Simulation summary

AM05 run on ordered Sr0.5Ca0.5PdGa2Si (space group C2, #5) (remark: doubtful: it includes the strain energy of another functional's geometry) finished: formation energy = -0.59 eV per atom
TM run on TlGeF2Br (space group P21/m, #11) (remark: doubtful: it includes the strain energy of another functional's geometry) finished: formation energy = -1.63 eV per atom